TaMo15 [Pm-3m], Nb substituting for Mo (site 2 of 4), 1 in 30 by r2SCAN+SOC (remark: doubtful: it includes the strain energy of another functional's geometry) => substitution energy -0.41 eV
rhombohedral SnCd2Pb2S5 [#166], fluorine-for-sulfur substitution (next to 3 Cd and 3 Pb), 1 in 20 by PBEsol => calculated gap between filled and empty levels 0.000 eV
trigonal Zn3Cd2MgS6 [#156], selenium-for-sulfur substitution (site 3 of 6), 1 in 24 by r2SCAN+D4 (remark: doubtful: it includes the strain energy of another functional's geometry) => substitution energy 0.47 eV
cubic strontium hexafluorogermanate (SrGeF6) [#225] by PBEsol => Poisson's ratio (Hill average) 0.330
beta-lanthanum disulfide, oxygen-for-sulfur substitution (site 2 of 3), 1 in 32 by r2SCAN => lattice constant a 8.194 Å, lattice constant b 16.39 Å, lattice constant c 4.152 Å, mean distance from the doped site to its nearest neighbour 1.692 Å, change in volume per atom -0.422 %
ZrTiS4 [P2/m], sheet, 2 layers by r2SCAN+D3(BJ) => electron affinity 5.75 eV
Sc6CoAg2 [Amm2], neutral Sc vacancy (site 4 of 4), 27-atom cell, from the pure elements by PBEsol => formation energy 1.78 eV
cubic BiSnAg4 [#216], neutral vacant tin site, 24-atom cell, from the pure elements by PET-MAD-S 1.6 (machine-learned potential) => formation energy 0.33 eV
hexagonal AlPd2Y [#194], neutral yttrium antisite on the palladium site, 32-atom cell by HSE06 => density of states within about 0.4 eV of the Fermi level 0.461 states/eV per atom
cubic AlLiK2H6 [#225], neutral vacant lithium site, 40-atom cell, from the pure elements by rSCAN (remark: doubtful: it includes the strain energy of another functional's geometry) => formation energy 3.00 eV
Au3Sn2Sb2 [P-1] by r2SCAN => density of states within about 0.4 eV of the Fermi level 0.397 states/eV per atom
triclinic ordered Cd0.375Zn0.625S0.625Se0.375 [#1] by r2SCAN+D3(BJ) => calculated widest gap near the Fermi level 1.674 eV, calculated gap between filled and empty levels 1.674 eV
Ni6Ag2CoCu3Sn4 [Cm] by r2SCAN => net magnetic moment 0.12 μB/atom
tetragonal Ir4NbLa2Ge3 [#115], neutral vacant lanthanum site, 30-atom cell, from the pure elements by N12 (remark: doubtful: it includes the strain energy of another functional's geometry) => formation energy 4.93 eV
monoclinic Mo6WTa2 [#12] by EAM (force field) => bulk modulus 259 GPa
tetragonal In2MgSr2 [#127], (1 0 0) surface plane, 7.9 Å film by r2SCAN => work function 2.59 eV